Relaxed structures from a DFT study of a vacancy of Al in Al2O3 (C2/m)

They can include metastable forms and reference structures, such as a clean host or a free molecule. Learned potentials proposed many of the starting structures, and made any amorphous part.

A periodic cell (Al75O114, charge +1, net moment 2 μB), relaxed in HSE06:
189
Lattice="1.3533 11.64 -5.4554 -10.4556 5.82 -5.4297 3.1978 7.275 10.8979" pbc="T T T"
Al -8.437 14.664 -9.269
O -8.073 11.611 -7.563
O -8.051 14.542 -7.551
O -7.977 17.429 -7.492
Al -5.228 15.999 -7.068
Al -5.21 13.079 -7.045
O -4.247 11.643 -6.764
O -4.293 14.549 -6.774
Al -8.381 10.156 -6.428
Al -8.351 13.073 -6.44
Al -2.472 14.553 -6.428
Al -8.368 15.942 -6.378
O -6.514 10.165 -5.832
O -6.519 13.079 -5.802
O -6.527 16.015 -5.824
O -6.522 18.89 -5.834
O -0.604 11.593 -5.638
Al 1.327 11.492 -5.362
O -8.479 8.677 -5.13
O -2.62 10.169 -5.067
O -8.51 11.607 -5.069
O -2.619 13.106 -5.079
O -2.605 16.013 -5.078
O -8.5 14.534 -5.043
Al -6.643 8.729 -4.454
Al -6.678 11.631 -4.456
Al -6.7 5.805 -4.431
Al -0.84 10.199 -4.368
Al -0.817 13.06 -4.426
Al -6.67 14.532 -4.433
Al -6.669 17.454 -4.448
Al -6.657 20.342 -4.427
O -4.822 8.725 -4.114
O 1.002 10.228 -4.133
O -4.845 11.634 -4.113
O -4.836 14.55 -4.124
O -4.83 17.469 -4.127
Al -3.882 7.268 -3.833
Al -3.9 10.184 -3.826
Al -3.906 13.088 -3.833
Al -3.898 16.01 -3.84
O -6.995 4.369 -3.316
O -6.981 7.269 -3.333
O -1.111 8.73 -3.282
O -6.983 10.171 -3.328
O -6.993 13.082 -3.29
O -1.054 14.535 -3.318
O -6.97 16.001 -3.322
O -6.969 18.92 -3.311
O -6.932 21.86 -3.325
O -1.18 11.656 -3.232
O -3.472 4.359 -2.132
O -3.486 7.266 -2.121
O -3.52 10.183 -2.112
O -3.516 13.099 -2.125
O -3.5 16.016 -2.131
O -3.493 18.941 -2.126
Al -0.662 5.814 -1.611
Al -6.568 7.26 -1.625
Al -0.665 8.721 -1.592
Al -6.533 10.165 -1.645
Al -0.67 11.63 -1.582
Al -6.579 13.104 -1.586
Al -0.66 14.537 -1.617
Al -6.547 16.037 -1.632
Al -0.665 17.455 -1.607
Al -6.553 18.971 -1.604
Al -6.567 21.952 -1.581
O 0.214 4.296 -1.341
O -5.639 5.807 -1.321
O 0.267 7.265 -1.299
O -5.634 8.709 -1.319
O 0.277 10.182 -1.308
O -5.661 11.64 -1.287
O 0.292 13.077 -1.346
O -5.652 14.563 -1.31
O 0.276 15.997 -1.316
O -5.633 17.495 -1.323
O -5.645 20.441 -1.332
Al -3.791 5.813 -0.986
Al -3.789 8.718 -0.984
Al -3.791 11.641 -0.989
Al 2.096 13.106 -0.967
Al -3.791 14.559 -1.002
Al -3.792 17.484 -0.996
Al -3.81 20.404 -0.976
O -2.02 2.937 -0.374
O -1.951 5.813 -0.358
O -7.862 10.137 -0.417
O -1.955 14.549 -0.376
O -1.962 17.464 -0.367
O -1.959 8.732 -0.35
O -1.963 11.64 -0.344
O -7.841 13.095 -0.23
O 1.97 14.561 0.349
O -3.942 7.272 0.38
O -3.954 10.194 0.384
O 1.952 11.641 0.391
O -3.951 13.103 0.358
O -3.943 16.01 0.367
O -3.949 18.931 0.372
O -3.929 21.839 0.387
Al -7.959 11.474 0.84
O -0.311 1.421 0.996
Al -2.096 4.347 0.998
Al -2.105 7.262 1.008
Al -2.114 10.178 1.014
Al -2.114 13.094 1
Al -2.106 16.015 0.99
Al -2.119 18.921 1.003
O -0.242 4.296 1.326
O -6.177 8.738 1.315
O -0.264 10.165 1.343
O -0.264 13.101 1.302
O -6.19 14.593 1.294
O -0.256 16.019 1.31
O -6.168 17.503 1.314
O -0.27 18.917 1.328
O -6.161 20.437 1.346
O -0.26 7.243 1.35
O -6.213 11.66 1.35
Al 0.662 2.763 1.54
Al 0.663 5.769 1.625
Al -5.238 7.28 1.621
Al 0.664 8.703 1.644
Al -5.243 10.192 1.624
Al 0.652 11.637 1.615
Al -5.257 13.124 1.564
Al 0.666 14.556 1.602
Al -5.242 16.046 1.59
Al 0.669 17.468 1.634
Al -5.243 18.972 1.619
O -2.403 5.801 2.141
O -2.413 8.718 2.146
O -2.405 11.641 2.143
O -2.393 14.562 2.131
O -2.425 17.459 2.138
O -2.42 20.363 2.148
O -4.782 13.137 3.23
O 1.033 2.848 3.269
O 1.07 5.812 3.35
O -4.818 10.202 3.315
O 1.076 11.651 3.31
O 1.071 14.56 3.304
O -4.923 15.954 3.315
O 1.121 17.477 3.321
O 1.107 20.374 3.325
O 1.074 8.714 3.36
Al -2.008 11.643 3.849
Al -1.915 14.558 3.816
Al -1.995 17.473 3.844
Al -2.025 8.726 3.855
O -1.079 10.179 4.143
O -1.049 13.083 4.117
O -1.04 16.031 4.116
O -1.083 7.27 4.159
O -6.933 11.691 4.264
Al 0.749 4.306 4.377
Al 0.752 10.22 4.434
Al -5.11 11.666 4.406
Al 0.775 13.113 4.45
Al -4.871 14.52 4.423
Al 0.74 7.272 4.5
Al 0.789 16.019 4.462
Al 0.843 18.909 4.474
O 2.596 10.22 5.027
O -3.314 8.739 5.098
O -3.313 11.671 5.083
O 2.605 13.119 5.07
O -3.201 14.557 5.076
O 2.579 16.002 5.083
O -5.375 13.175 5.599
O 0.606 11.661 5.798
O 0.605 14.548 5.812
O 0.664 5.873 5.892
O 0.642 8.711 5.884
Al 2.467 8.907 6.346
Al 2.448 11.74 6.409
Al 2.456 14.602 6.441
Al -3.484 10.181 6.46
O -1.629 10.192 6.779
O -1.635 13.093 6.779
Al -0.707 8.739 7.089
Al -0.687 11.648 7.057
O 2.112 10.295 7.493
O 2.147 13.138 7.577
O 2.45 7.789 8.095
O 2.902 8.416 9.145
Al 2.327 10.232 9.204

A periodic cell (Al75O114, net moment 3 μB), relaxed in HSE06:
189
Lattice="1.3533 11.64 -5.4554 -10.4556 5.82 -5.4297 3.1978 7.275 10.8979" pbc="T T T"
Al -8.443 14.675 -9.29
O -8.055 11.63 -7.575
O -8.062 14.562 -7.568
O -7.989 17.456 -7.485
Al -5.198 13.084 -7.055
Al -5.221 16.005 -7.066
O -4.246 11.643 -6.769
O -4.288 14.555 -6.769
Al -8.345 13.085 -6.456
Al -2.453 14.557 -6.452
Al -8.353 10.172 -6.436
Al -8.366 15.956 -6.385
O -6.499 10.194 -5.824
O -6.513 13.099 -5.822
O -6.527 16.025 -5.825
O -6.523 18.899 -5.826
O -0.581 11.636 -5.669
O -8.451 8.738 -5.074
O -2.607 10.18 -5.076
O -8.5 11.632 -5.078
O -2.625 13.111 -5.086
O -8.501 14.547 -5.059
O -2.598 16.013 -5.077
Al -6.669 11.635 -4.463
Al -0.855 13.077 -4.454
Al -6.75 5.814 -4.44
Al -6.647 8.732 -4.45
Al -0.817 10.203 -4.403
Al -6.666 14.547 -4.447
Al -6.669 17.468 -4.436
Al -6.659 20.384 -4.42
O 1.016 10.248 -4.197
O -4.821 8.731 -4.117
O -4.834 11.64 -4.122
O -4.832 14.562 -4.127
O -4.827 17.471 -4.124
Al -3.897 7.266 -3.836
Al -3.893 10.189 -3.834
Al -3.909 13.098 -3.839
Al -3.891 16.015 -3.837
O -6.986 4.363 -3.31
O -6.986 7.279 -3.313
O -1.092 8.733 -3.301
O -6.97 10.188 -3.314
O -1.148 11.67 -3.257
O -6.97 13.095 -3.322
O -1.049 14.535 -3.322
O -6.969 16.006 -3.313
O -6.965 18.932 -3.308
O -6.951 21.852 -3.314
O -3.495 4.372 -2.133
O -3.493 7.273 -2.125
O -3.497 10.188 -2.124
O -3.507 13.108 -2.132
O -3.494 16.019 -2.128
O -3.496 18.935 -2.126
Al -0.658 5.795 -1.611
Al -6.567 7.275 -1.613
Al -0.662 8.72 -1.607
Al -6.558 10.187 -1.614
Al -0.668 11.636 -1.594
Al -6.558 13.105 -1.622
Al -0.658 14.544 -1.616
Al -6.564 16.032 -1.609
Al -0.666 17.458 -1.613
Al -6.564 18.972 -1.596
Al -6.567 21.958 -1.589
O 0.296 13.083 -1.354
O 0.249 4.318 -1.325
O -5.641 5.82 -1.31
O 0.266 7.262 -1.314
O -5.637 8.729 -1.313
O 0.277 10.188 -1.325
O -5.635 11.645 -1.31
O -5.641 14.568 -1.306
O 0.271 16.002 -1.321
O -5.643 17.493 -1.319
O -5.648 20.442 -1.327
Al -3.794 5.819 -0.989
Al -3.79 8.729 -0.993
Al -3.789 11.646 -0.996
Al -3.792 14.561 -0.995
Al -3.8 17.481 -0.991
Al -3.811 20.401 -0.981
Al 2.099 13.129 -0.944
O -2.002 2.921 -0.369
O -1.954 5.814 -0.364
O -1.957 8.733 -0.363
O -7.867 10.178 -0.374
O -1.959 11.645 -0.356
O -7.857 13.097 -0.396
O -1.954 14.549 -0.377
O -1.964 17.462 -0.37
Al -5.903 24.613 0.009
O -3.943 7.276 0.378
O -3.946 10.192 0.374
O 1.951 11.647 0.402
O -3.944 13.103 0.361
O 1.961 14.561 0.365
O -3.951 16.004 0.375
O -3.953 18.924 0.37
O -3.929 21.826 0.377
Al -2.099 4.35 0.987
Al -2.109 7.265 0.998
Al -2.115 10.182 1.003
Al -7.998 11.605 0.954
Al -2.114 13.097 1
Al -2.111 16.013 0.996
Al -2.116 18.922 0.997
O -0.279 1.434 1.077
O -0.247 4.31 1.32
O -0.266 7.256 1.324
O -6.175 8.738 1.318
O -0.268 10.178 1.322
O -6.186 11.655 1.331
O -0.265 13.098 1.304
O -0.263 16.012 1.312
O -6.169 17.483 1.326
O -0.267 18.917 1.316
O -6.162 20.434 1.341
O -6.197 14.551 1.356
Al 0.714 2.838 1.582
Al 0.661 5.786 1.597
Al -5.24 7.284 1.622
Al 0.656 8.717 1.618
Al -5.241 10.193 1.615
Al 0.653 11.639 1.629
Al -5.237 13.104 1.598
Al 0.66 14.555 1.617
Al -5.248 16.022 1.617
Al 0.667 17.465 1.614
Al -5.25 18.962 1.614
O -2.405 5.804 2.133
O -2.411 8.723 2.135
O -2.401 11.64 2.136
O -2.396 14.557 2.129
O -2.414 17.463 2.134
O -2.413 20.365 2.14
O 1.039 2.879 3.304
O 1.058 5.809 3.309
O 1.061 8.735 3.323
O -4.809 10.19 3.307
O 1.067 11.644 3.329
O -4.756 13.125 3.261
O 1.068 14.549 3.315
O -4.858 15.991 3.323
O 1.087 17.46 3.312
O 1.079 20.377 3.317
Al -2.024 8.728 3.846
Al -2.005 11.642 3.846
Al -1.989 14.552 3.837
Al -1.992 17.471 3.841
O -1.082 7.273 4.13
O -1.078 10.179 4.135
O -1.066 13.093 4.127
O -1.065 16.01 4.125
O -6.918 11.706 4.202
Al 0.755 4.358 4.426
Al 0.761 7.272 4.442
Al -5.084 11.66 4.409
O -6.978 14.531 4.381
Al 0.849 18.91 4.442
Al 0.755 10.196 4.455
Al 0.77 13.106 4.467
Al -5.047 14.534 4.455
Al 0.774 16.01 4.457
O -3.313 8.727 5.09
O 2.595 10.193 5.072
O -3.294 11.633 5.083
O 2.599 13.105 5.082
O -3.275 14.565 5.085
O 2.576 16.007 5.073
O -5.321 13.092 5.673
O 0.618 5.841 5.823
O 0.618 8.715 5.836
O 0.61 11.635 5.833
O 0.604 14.544 5.822
Al 2.456 8.778 6.383
Al 2.456 14.578 6.436
Al -3.478 10.184 6.453
Al 2.444 11.661 6.456
O -1.629 10.185 6.775
O -1.654 13.098 6.773
Al -0.696 8.735 7.073
Al -0.712 11.651 7.06
O 2.085 7.282 7.49
O 2.167 10.169 7.584
O 2.148 13.108 7.579
Al 2.489 10.121 9.304

A periodic cell (Al75O114, charge -1, net moment 2 μB), relaxed in HSE06:
189
Lattice="1.3533 11.64 -5.4554 -10.4556 5.82 -5.4297 3.1978 7.275 10.8979" pbc="T T T"
Al -8.453 14.691 -9.298
O -8.05 11.629 -7.571
O -8.067 14.56 -7.571
O -7.957 17.453 -7.463
Al -5.186 13.085 -7.051
Al -5.215 16.002 -7.065
O -4.243 11.639 -6.763
O -4.277 14.555 -6.764
Al -8.344 13.079 -6.456
Al -8.356 10.158 -6.428
Al -2.425 14.55 -6.445
Al -8.367 15.951 -6.388
O -6.499 10.198 -5.816
O -6.507 13.1 -5.821
O -6.522 16.018 -5.82
O -6.523 18.898 -5.815
O -0.592 11.64 -5.664
Al -10.454 5.821 -5.431
O -8.474 8.738 -5.063
O -2.61 10.168 -5.076
O -8.496 11.633 -5.074
O -2.608 13.116 -5.081
O -8.497 14.542 -5.059
O -2.593 16.015 -5.081
Al -6.672 8.726 -4.452
Al -6.663 11.632 -4.461
Al -6.764 5.821 -4.446
Al -0.804 10.211 -4.403
Al -0.803 13.066 -4.406
Al -6.657 14.544 -4.447
Al -6.668 17.468 -4.434
Al -6.661 20.385 -4.412
O 1.016 10.26 -4.21
O 1.016 13.019 -4.211
O -4.83 8.733 -4.115
O -4.825 11.644 -4.117
O -4.823 14.559 -4.123
O -4.823 17.467 -4.12
Al -3.908 7.268 -3.836
Al -3.891 10.186 -3.832
Al -3.886 13.097 -3.838
Al -3.881 16.012 -3.837
O -6.98 4.362 -3.307
O -6.985 7.279 -3.307
O -1.09 8.729 -3.301
O -6.964 10.191 -3.309
O -6.965 13.095 -3.32
O -1.092 14.549 -3.305
O -6.964 16.005 -3.311
O -6.963 18.931 -3.301
O -6.946 21.854 -3.303
O -1.206 11.64 -3.239
O -3.499 4.373 -2.134
O -3.5 7.271 -2.124
O -3.511 10.18 -2.116
O -3.51 13.108 -2.124
O -3.496 16.022 -2.125
O -3.496 18.936 -2.122
Al -0.653 5.771 -1.61
Al -6.575 7.272 -1.609
Al -0.66 8.71 -1.61
Al -6.558 10.185 -1.611
Al -0.667 11.632 -1.598
Al -6.553 13.105 -1.62
Al -0.661 14.543 -1.614
Al -6.561 16.033 -1.607
Al -0.662 17.455 -1.616
Al -6.565 18.977 -1.589
Al -6.558 21.975 -1.574
O 0.261 4.302 -1.332
O -5.643 5.82 -1.304
O 0.265 7.25 -1.314
O -5.642 8.724 -1.304
O 0.276 10.181 -1.321
O -5.635 11.643 -1.304
O 0.281 13.082 -1.324
O -5.638 14.57 -1.311
O 0.272 16 -1.315
O -5.642 17.497 -1.316
O -5.647 20.445 -1.321
Al -3.793 5.814 -0.989
Al -3.795 8.724 -0.988
Al -3.787 11.644 -0.993
Al 2.092 13.133 -0.953
Al -3.791 14.562 -0.992
Al -3.798 17.482 -0.986
Al -3.811 20.405 -0.973
O -1.975 2.92 -0.375
O -1.952 5.814 -0.365
O -1.955 8.727 -0.363
O -7.863 10.177 -0.365
O -1.959 11.638 -0.353
O -7.854 13.096 -0.396
O -1.955 14.552 -0.372
O -1.959 17.463 -0.371
O -3.942 7.274 0.381
O -3.946 10.186 0.382
O 1.953 11.641 0.406
O -3.942 13.1 0.363
O 1.962 14.56 0.375
O -3.946 16.011 0.373
O -3.949 18.923 0.375
O -3.926 21.818 0.385
Al -2.09 4.332 0.983
Al -2.103 7.255 0.996
Al -2.111 10.176 1.002
Al -7.993 11.604 0.963
Al -2.114 13.093 1.003
Al -2.106 16.014 0.998
Al -2.108 18.924 0.999
O -0.254 4.292 1.331
O -0.259 7.24 1.326
O -6.173 8.738 1.325
O -0.264 10.167 1.321
O -6.182 11.655 1.334
O -0.266 13.094 1.314
O -6.178 14.557 1.331
O -0.259 16.013 1.314
O -6.166 17.487 1.324
O -0.258 18.917 1.314
O -6.162 20.436 1.342
Al 0.657 2.762 1.584
Al 0.664 5.76 1.599
Al -5.239 7.282 1.626
Al 0.66 8.704 1.617
Al -5.241 10.194 1.624
Al 0.652 11.633 1.63
Al -5.235 13.106 1.608
Al 0.657 14.552 1.621
Al -5.242 16.027 1.62
Al 0.674 17.465 1.619
Al -5.248 18.966 1.62
O -2.405 5.801 2.131
O -2.405 8.715 2.135
O -2.391 11.63 2.134
O -2.39 14.557 2.126
O -2.401 17.466 2.134
O -2.402 20.364 2.144
O -4.695 13.097 3.249
O 1.044 2.884 3.313
O 1.062 5.807 3.311
O 1.063 8.732 3.321
O -4.809 10.188 3.315
O 1.063 11.642 3.33
O 1.062 14.546 3.319
O -4.811 16.008 3.311
O 1.084 17.458 3.317
O 1.079 20.375 3.317
Al -2.021 8.725 3.847
Al -2.015 11.64 3.848
Al -2.01 14.551 3.842
Al -1.993 17.469 3.846
O -1.078 7.27 4.13
O -1.079 10.179 4.133
O -1.076 13.093 4.127
O -1.072 16.005 4.125
O -6.917 11.718 4.221
O -6.918 14.478 4.22
Al 0.759 4.352 4.422
Al 0.767 7.27 4.444
Al -5.098 11.671 4.416
Al -5.097 14.526 4.413
Al 0.756 10.193 4.457
Al 0.762 13.105 4.471
Al 0.77 16.012 4.462
Al 0.863 18.916 4.456
O -3.309 8.722 5.091
O 2.596 10.195 5.069
O -3.294 11.621 5.091
O 2.595 13.105 5.084
O -3.292 14.569 5.086
O 2.573 15.999 5.073
O -5.309 13.097 5.674
O 0.621 5.839 5.825
O 0.62 8.719 5.83
O 0.605 11.637 5.831
O 0.597 14.54 5.826
Al 2.466 8.786 6.398
Al 2.455 14.579 6.438
Al -3.476 10.188 6.455
Al 2.442 11.658 6.466
O -1.624 10.182 6.774
O -1.659 13.098 6.773
Al -0.687 8.735 7.075
Al -0.716 11.652 7.061
O 2.056 7.284 7.473
O 2.166 10.177 7.581
O 2.149 13.108 7.581
Al 2.551 10.046 9.308

A periodic cell (Al75O114, charge -1, net moment 2 μB), relaxed in HSE06:
189
Lattice="1.3533 11.64 -5.4554 -10.4556 5.82 -5.4297 3.1978 7.275 10.8979" pbc="T T T"
Al -8.464 17.447 -9.294
O -8.053 11.605 -7.569
O -8.049 14.538 -7.567
O -8.065 17.459 -7.573
Al -5.208 13.106 -7.074
Al -5.195 16.028 -7.045
O -4.298 11.639 -6.762
O -4.279 14.559 -6.75
Al -8.349 10.137 -6.46
Al -8.342 13.073 -6.444
Al -2.43 14.554 -6.445
Al -8.347 16.009 -6.446
O -6.507 13.096 -5.852
O -6.505 10.185 -5.811
O -6.51 16.017 -5.818
O -6.508 18.931 -5.799
O -0.724 11.633 -5.681
O -2.59 10.186 -5.071
O -8.485 11.657 -5.057
O -2.591 13.101 -5.086
O -8.486 14.539 -5.058
O -2.592 16.009 -5.075
O -8.474 8.741 -5.048
Al -6.645 11.6 -4.498
Al -6.645 14.61 -4.492
Al -6.654 5.827 -4.402
Al -6.646 8.736 -4.411
Al -0.744 10.115 -4.424
Al -0.75 13.143 -4.422
Al -6.664 17.49 -4.419
Al -6.656 20.413 -4.432
O 1.084 13.104 -4.153
O -4.805 8.746 -4.118
O 1.089 10.145 -4.147
O -4.833 11.664 -4.113
O -4.833 14.567 -4.115
O -4.817 17.502 -4.128
Al -3.877 7.287 -3.823
Al -3.886 10.205 -3.826
Al -3.888 13.115 -3.847
Al -3.893 16.039 -3.834
O -7.043 13.106 -3.412
O -6.945 4.357 -3.285
O -6.941 7.297 -3.276
O -1.057 8.684 -3.306
O -6.938 10.214 -3.3
O -1.038 11.625 -3.324
O -1.049 14.576 -3.311
O -6.94 16.007 -3.306
O -6.953 18.943 -3.303
O -3.368 13.107 -2.199
O -3.493 4.376 -2.117
O -3.494 7.299 -2.112
O -3.46 10.198 -2.132
O -3.479 16.02 -2.137
O -3.516 18.924 -2.123
Al -0.655 5.761 -1.611
Al -6.553 7.333 -1.573
Al -0.665 8.696 -1.595
Al -6.562 10.322 -1.578
Al -0.655 11.632 -1.604
Al -0.658 14.554 -1.599
Al -6.558 15.904 -1.583
Al -0.651 17.472 -1.61
Al -6.552 18.924 -1.593
Al -6.561 21.926 -1.602
O 0.262 4.292 -1.323
O -5.634 5.853 -1.297
O 0.269 7.236 -1.319
O -5.645 8.807 -1.305
O 0.268 10.162 -1.325
O 0.273 13.093 -1.331
O 0.276 16.01 -1.329
O -5.658 17.431 -1.315
O -5.65 20.415 -1.311
O -5.574 11.7 -1.195
O -5.581 14.515 -1.193
Al -3.793 5.84 -0.983
Al -3.81 8.767 -0.968
Al -3.739 11.674 -1.029
Al 2.117 13.101 -0.998
Al -3.745 14.541 -1.031
Al -3.817 17.453 -0.981
Al -3.801 20.389 -1.01
O -1.955 2.89 -0.362
O -1.958 5.815 -0.367
O -1.96 8.726 -0.359
O -1.941 11.63 -0.366
O -1.946 14.571 -0.366
O -1.959 17.47 -0.376
O -7.881 10.206 -0.349
O -7.838 13.096 -0.255
Al -5.921 13.103 -0.053
O -3.972 13.103 0.22
O -3.952 7.291 0.383
O -3.93 10.196 0.392
O 1.958 11.642 0.37
O 1.95 14.549 0.363
O -3.933 16.002 0.385
O -3.957 18.903 0.372
O -3.929 21.814 0.387
Al -2.105 4.381 0.996
Al -2.113 7.287 1.002
Al -2.122 10.193 1.007
Al -8.122 11.662 1.025
Al -2.217 13.101 1.006
Al -2.125 16.002 0.995
Al -2.12 18.913 0.979
O -0.262 4.369 1.314
O -0.264 7.28 1.313
O -6.162 8.831 1.348
O -0.272 10.189 1.314
O -0.303 13.101 1.315
O -0.281 16.002 1.321
O -0.281 18.916 1.324
O -6.162 20.318 1.341
O -6.249 11.789 1.358
O -6.248 14.399 1.359
O -6.159 17.349 1.351
Al 0.671 2.912 1.608
Al 0.666 5.824 1.61
Al -5.255 7.347 1.625
Al 0.66 8.739 1.61
Al -5.233 10.343 1.631
Al 0.64 11.656 1.603
Al 0.646 14.543 1.607
Al -5.226 15.839 1.629
Al 0.645 17.457 1.605
Al -5.249 18.832 1.617
Al -5.232 21.784 1.618
O -2.408 5.829 2.134
O -2.402 8.728 2.141
O -2.427 11.643 2.136
O -2.431 14.555 2.139
O 3.44 16.024 2.129
O -2.411 17.468 2.128
O -2.413 20.37 2.126
Al -6.657 13.089 2.89
O 1.064 2.909 3.314
O 1.075 5.815 3.308
O 1.072 8.742 3.306
O -4.788 10.196 3.329
O 1.06 11.647 3.307
O 1.054 14.545 3.318
O -4.778 15.977 3.329
O 1.033 17.454 3.317
O 1.036 20.373 3.314
O -4.907 13.088 3.435
Al -2.003 8.725 3.847
Al -2.031 11.642 3.841
Al -2.03 14.546 3.843
Al -2.022 17.451 3.83
O -1.055 7.277 4.124
O -1.085 10.193 4.126
O -6.892 11.669 4.065
O -1.09 13.094 4.138
O -6.887 14.509 4.066
O -1.089 16 4.136
Al 0.76 4.367 4.449
Al 0.845 7.278 4.426
Al 0.758 10.191 4.441
Al 0.729 18.914 4.4
Al -5.107 11.631 4.514
Al 0.758 13.089 4.454
Al -5.101 14.541 4.519
Al 0.761 15.998 4.453
O -3.307 8.722 5.087
O 2.576 10.171 5.078
O -3.289 11.635 5.123
O 2.602 13.088 5.081
O -3.286 14.553 5.13
O 2.597 16.016 5.086
O 0.568 5.819 5.806
O 0.571 8.733 5.8
O 0.607 11.641 5.811
O 0.614 14.546 5.824
O -5.261 13.097 5.929
Al 2.456 11.592 6.44
Al 2.454 14.509 6.436
Al 2.336 8.708 6.451
Al -3.451 10.186 6.457
O -1.615 10.191 6.782
O -1.608 13.102 6.796
Al -0.698 8.727 7.058
Al -0.675 11.644 7.067
O 2.136 7.276 7.604
O 2.084 10.164 7.582
O 2.15 13.057 7.577
Al 2.539 10.06 9.28

A periodic cell (Al75O114, charge -2, net moment 1 μB), relaxed in HSE06:
189
Lattice="1.3533 11.64 -5.4554 -10.4556 5.82 -5.4297 3.1978 7.275 10.8979" pbc="T T T"
Al -8.449 14.69 -9.302
O -8.047 11.627 -7.574
O -8.066 14.56 -7.574
O -7.959 17.454 -7.459
Al -5.175 13.084 -7.05
Al -5.215 16.004 -7.061
O -4.238 11.638 -6.757
O -4.28 14.56 -6.756
Al -8.338 13.077 -6.461
Al -8.354 10.155 -6.429
Al -2.427 14.549 -6.443
Al -8.368 15.951 -6.388
O -6.494 10.2 -5.815
O -6.503 13.1 -5.827
O -6.523 16.016 -5.818
O -6.527 18.886 -5.819
O -0.591 11.636 -5.657
O -8.467 8.746 -5.053
O -2.608 10.162 -5.069
O -8.494 11.633 -5.081
O -2.606 13.116 -5.074
O -8.497 14.54 -5.066
O -2.594 16.016 -5.079
Al -6.66 11.632 -4.458
Al -6.761 5.82 -4.443
Al -6.67 8.73 -4.445
Al -0.804 10.205 -4.402
Al -0.805 13.06 -4.403
Al -6.655 14.548 -4.444
Al -6.671 17.475 -4.43
Al -6.667 20.415 -4.42
O 1.015 10.26 -4.197
O 1.013 13.013 -4.198
O -4.828 8.732 -4.111
O -4.821 11.645 -4.117
O -4.819 14.56 -4.122
O -4.822 17.468 -4.12
Al -3.908 7.265 -3.836
Al -3.89 10.186 -3.829
Al -3.884 13.097 -3.833
Al -3.881 16.013 -3.831
O -6.972 4.358 -3.304
O -6.981 7.278 -3.304
O -1.09 8.72 -3.301
O -6.956 10.194 -3.303
O -6.954 13.097 -3.329
O -1.098 14.544 -3.306
O -6.959 16.009 -3.308
O -6.958 18.939 -3.306
O -6.971 21.853 -3.291
O -1.211 11.633 -3.235
O -3.506 4.376 -2.131
O -3.502 7.272 -2.124
O -3.509 10.181 -2.114
O -3.508 13.109 -2.119
O -3.49 16.023 -2.122
O -3.493 18.935 -2.121
Al -0.652 5.761 -1.62
Al -6.577 7.276 -1.605
Al -0.66 8.702 -1.612
Al -6.574 10.191 -1.593
Al -0.673 11.625 -1.595
Al -6.559 13.107 -1.62
Al -0.667 14.537 -1.615
Al -6.575 16.033 -1.59
Al -0.654 17.451 -1.619
Al -6.562 18.981 -1.594
Al -6.559 21.985 -1.574
O 0.263 4.295 -1.335
O -5.644 5.823 -1.302
O 0.267 7.243 -1.321
O -5.643 8.728 -1.303
O 0.273 10.175 -1.322
O -5.633 11.645 -1.313
O 0.274 13.075 -1.322
O -5.635 14.573 -1.321
O 0.265 15.988 -1.331
O -5.64 17.498 -1.319
O -5.643 20.448 -1.321
Al -3.794 5.814 -0.989
Al -3.799 8.727 -0.989
Al -3.798 11.647 -0.987
Al 2.087 13.139 -0.951
Al -3.798 14.563 -0.983
Al -3.796 17.482 -0.982
Al -3.806 20.405 -0.971
O -1.977 2.918 -0.373
O -1.953 5.812 -0.373
O -1.958 8.723 -0.368
O -7.872 10.152 -0.362
O -1.967 11.637 -0.353
O -7.868 13.094 -0.439
O -1.958 14.549 -0.368
O -1.951 17.465 -0.371
O -3.945 7.272 0.381
O -3.947 10.18 0.382
O 1.948 11.635 0.408
O -3.956 13.102 0.373
O 1.952 14.541 0.378
O -3.94 16.018 0.374
O -3.942 18.923 0.375
O -3.912 21.808 0.395
Al -2.092 4.327 0.981
Al -2.106 7.253 0.993
Al -2.117 10.177 1.001
Al -2.128 13.097 1.006
Al -2.094 16.02 1
Al -2.085 18.923 0.999
Al -8.053 11.706 1.067
O -0.259 4.288 1.318
O -0.264 7.239 1.306
O -6.175 8.737 1.329
O -0.271 10.17 1.308
O -6.186 11.639 1.325
O -0.276 13.095 1.315
O -6.181 14.572 1.322
O -0.251 16.024 1.321
O -6.164 17.486 1.325
O -0.235 18.915 1.315
O -6.158 20.433 1.34
Al 0.654 2.76 1.584
Al 0.659 5.758 1.583
Al -5.242 7.285 1.628
Al 0.653 8.704 1.601
Al -5.248 10.197 1.624
Al 0.644 11.634 1.629
Al -5.281 13.105 1.617
Al 0.652 14.554 1.622
Al -5.244 16.022 1.617
Al 0.724 17.473 1.612
Al -5.245 18.962 1.616
O -2.405 5.799 2.126
O -2.405 8.713 2.13
O -2.398 11.632 2.132
O -2.388 14.564 2.128
O -2.395 17.471 2.135
O -2.392 20.359 2.146
O 1.035 2.882 3.312
O 1.064 5.803 3.281
O 1.066 8.734 3.291
O -4.801 10.184 3.316
O 1.056 11.642 3.326
O -4.701 13.096 3.251
O 1.053 14.541 3.322
O -4.803 16.009 3.312
O 1.07 17.444 3.328
O 1.065 20.385 3.327
Al -2.011 8.725 3.844
Al -2.017 11.642 3.843
Al -2.012 14.553 3.843
Al -1.986 17.471 3.846
O -1.075 7.268 4.109
O -1.083 10.186 4.113
O -1.082 13.095 4.127
O -1.076 16.002 4.134
O -6.898 11.698 4.257
O -6.9 14.494 4.257
Al 0.764 4.368 4.429
Al 0.781 7.269 4.43
Al -5.091 11.669 4.42
Al -5.092 14.525 4.417
Al 0.878 18.913 4.443
Al 0.762 10.178 4.458
Al 0.76 13.097 4.473
Al 0.768 16.007 4.465
O -3.299 8.718 5.091
O 2.589 10.215 5.074
O -3.288 11.619 5.094
O 2.597 13.111 5.077
O -3.29 14.57 5.09
O 2.574 15.998 5.078
Al -7.254 13.094 5.463
O -5.298 13.095 5.684
O 0.588 5.782 5.752
O 0.586 8.771 5.757
O 0.599 11.654 5.828
O 0.596 14.539 5.828
Al 2.457 14.568 6.432
Al 2.406 8.689 6.497
Al -3.46 10.18 6.459
Al 2.442 11.628 6.453
O -1.612 10.169 6.781
O -1.659 13.095 6.776
Al -0.636 8.723 7.067
Al -0.713 11.646 7.06
O 1.991 7.286 7.452
O 2.14 10.179 7.591
O 2.153 13.098 7.572
Al 2.549 10.032 9.305
